DFT results

MACE-MPA-0 (machine-learned potential) run on Cd2Sn4S3Se3 [P2/m] finished: E_form = -0.44 eV/atom
DFT (PBE) run on Sr2ZrSnO6 [I4/m] (remark: doubtful) finished: direction-averaged hole mass mh (harmonic mean) = 2.489 m_e
DFT (PBEsol) run on zinc silicon nitride (ZnSiN2) [P3m1], uniaxially strained by -0.8% along [1-100] (remark: without LO-TO splitting) finished: highest phonon wavenumber at q = 0 (without LO–TO splitting) = 1003 cm^-1
GLLB-SC run on In2GaP3 [P3m1], [0001] axis strained by +1.5%, remaining dimensions unchanged finished: me* = 0.10 m_e